First-principles data

compound, functional, remark, adsorption energy from the free atom (negative if bound) [eV]
isolated Ru adatom on Pt(111) covered with 0.25 ML of Cl, DFT (PBEsol), "the same calculation in r2SCAN+rVV10 missed its lab check on metal adatoms; a lower site may have been missed; the adatom is metastable, as it's lower once it enters or rearranges the surface; functionals disagree on its spin; the clean slab's structure differs between functionals; the added element's arrangement is assumed", -6.915
"single Ti adatom on bare TiN(111), ending in Ti", r²SCAN+rVV10, this method missed its lab check on metal adatoms; the slab's magnetism may be an artefact, -4.416
isolated germanium adatom supported on monolayer hexagonal BN, r²SCAN+rVV10, not checked against measurements, -0.662
a single Pb adatom on Ti(0001), RPBE, the same calculation in r2SCAN+rVV10 missed its lab check on metal adatoms, -3.540
isolated Al atom on a graphene sheet under 3% in-plane biaxial tensile strain, rev-vdW-DF2, the same calculation in r2SCAN+rVV10 missed its lab check on metal adatoms, -1.343
single cobalt adatom on Cu(100) whose surface layer is a quarter Ru, r²SCAN+rVV10, this method missed its lab check on metal adatoms; the slab's magnetism may be an artefact; the added element's arrangement is assumed, -3.829
Rh/1T-PtSe2 monolayer (single adatom), r²SCAN+rVV10, this method missed its lab check on metal adatoms, -3.007
single aluminum adatom on Al(111) under a 1.5% biaxial compressive strain, DFT (PBEsol), the same calculation in r2SCAN+rVV10 missed its lab check on metal adatoms, -2.885
Bi adatom on Ru(10-10), RPBE, the same calculation in r2SCAN+rVV10 missed its lab check on metal adatoms; the program warned about an electronic state; the slab's magnetism may be an artefact, -4.074
Nb monomer on Nb(100), DFT (PBEsol), the same calculation in r2SCAN+rVV10 missed its lab check on metal adatoms, -7.407
a single Ti adatom on Mo(110) under 1.5% of biaxial tension, r²SCAN+rVV10, this method missed its lab check on metal adatoms, -4.840
single Bi adatom on monolayer MoTe2, rev-vdW-DF2, the same calculation in r2SCAN+rVV10 missed its lab check on metal adatoms; a closer site of lower spin may have been missed, -0.463
Zn adatom on Ir(111), r²SCAN+rVV10, this method missed its lab check on metal adatoms, -2.078
Ag adatom on Zn(0001), DFT (PBEsol), the same calculation in r2SCAN+rVV10 missed its lab check on metal adatoms, -1.796
single cobalt adatom on Ta(110) whose surface layer is a quarter Zn, RPBE, the same calculation in r2SCAN+rVV10 missed its lab check on metal adatoms; functionals disagree on its spin; the added element's arrangement is assumed, -4.169
a single Mg adatom on W(110), RPBE, the same calculation in r2SCAN+rVV10 missed its lab check on metal adatoms, -1.790
Ag adatom on Rh(110), RPBE, the same calculation in r2SCAN+rVV10 missed its lab check on metal adatoms, -2.309